First-principles data

[DD-r2SCAN] Si, F-O pair (F_i–O_i), μ_tot(q = 0) = 1 μB, μ_tot(q = -1) = 0 μB, q = 0 in a metastable atomic configuration (remark: one charge is never the lowest (negative U); such values missed their lab check): vertical emission energy if radiative (electron capture at charge 0) = 0.41 eV, vertical photoionization energy (hole release from charge 0) = 0.74 eV
[DFT (r2SCAN)] GaN, Cd-vacancy pair (CdGa–VGa), net spin moment: 1 μB for charge +1, 0 μB for charge 0 (remark: the same atoms are lower as another defect; such energies were too low in their lab check): vertical emission energy if radiative (electron capture at charge +1) = 1.28 eV, vertical photoionization energy (electron release from charge 0) = 2.16 eV, vertical emission energy if radiative (hole capture at charge 0) = 0.21 eV, vertical photoionization energy (hole release from charge +1) = 1.09 eV
[DD-r2SCAN] GaP, Ti substitutional on Ga (TiGa), net spin moment: 1 μB for charge 0, 2 μB for charge -1 (remark: such values missed their lab check): vertical emission energy if radiative (electron capture at charge 0) = 0.74 eV, vertical photoionization energy (electron release from charge -1) = 0.93 eV, vertical emission energy if radiative (hole capture at charge -1) = 1.42 eV, vertical photoionization energy (hole release from charge 0) = 1.62 eV
[HISS] OZn, Au substitutional on Zn (AuZn), net spin moment: 1 μB for charge +2, 0 μB for charge +1 (remark: such values missed their lab check): vertical emission energy if radiative (electron capture at charge +2) = 2.20 eV, vertical photoionization energy (hole release from charge +2) = 1.26 eV